Simulation summary

With the RPA on a reaction (on r2SCAN's orbitals, with some energies from r2SCAN), we obtain for Co5O8 in No. 216 (remark: from its rivals) a mean voltage with Li down to 0.05 V by the RPA of 2.12 V.
With the RPA on a reaction (on r2SCAN's orbitals, with some energies from r2SCAN), we obtain for Ni5O6 in C2/m (remark: from its rivals) a mean voltage with Li down to 0.05 V by the RPA of 2.13 V.
Calculations on CuNbO3 in C2/m with the RPA on a reaction (on r2SCAN's orbitals, with some energies from r2SCAN) (remark: from its rivals) yield a mean voltage with Li down to 0.05 V by the RPA of 1.23 V.
With the RPA on a reaction (on r2SCAN's orbitals, with some energies from r2SCAN+rVV10), we obtain for CuS4Ta2 in No. 156 (remark: from its rivals) a mean voltage with Li down to 0.05 V by the RPA of 1.39 V.
Calculations on spinel CuS4Ti2 in No. 227 (reaction: anode_Li) with the RPA on a reaction (on r2SCAN's orbitals) yield a mean voltage with Li down to 0.05 V by the RPA of 1.25 V.